DFT results

## hexagonal CuS, neutral Cu vacancy defect (3-fold site), 36-atom cell, S-rich
SevenNet-0 (machine-learned potential) results
energy of formation: 0.34 eV

## Ga3PAsSb (space group P3m1), neutral P-on-As antisite, 24-atom cell, from the pure elements
SevenNet-0 (machine-learned potential) results
energy of formation: -0.10 eV

## Sb2SeTe2 (space group R3m), neutral Te vacancy defect (3-fold site), 35-atom cell, from the pure elements
MACE-MPA-0+D3(BJ) (machine-learned potential) results
energy of formation: 1.31 eV

## normal spinel MgIn2O4, neutral In vacancy defect, 28-atom cell, from the pure elements
PBE+D3(BJ) results
remark: doubtful: it includes the strain energy of another functional's geometry
energy of formation: 8.35 eV

## C11b NbSi2, neutral Nb vacancy defect, 27-atom cell, Si-rich
PBEsol results
energy of formation: 3.09 eV

## MoNbS4 (space group P-6m2), neutral Mo vacancy defect, 24-atom cell, from the pure elements
r2SCAN results
remark: doubtful: it includes the strain energy of another functional's geometry
energy of formation: 6.98 eV

## TiN (space group P63/mmc), neutral C interstitial, 36-atom cell, N-rich
PBE results
remark: doubtful: it includes the strain energy of another functional's geometry
energy of formation: 5.85 eV

## CsOs2O6 (space group I41/amd), neutral Cs vacancy defect, 36-atom cell, from the pure elements
PET-MAD-S 1.6 (machine-learned potential) results
energy of formation: 3.66 eV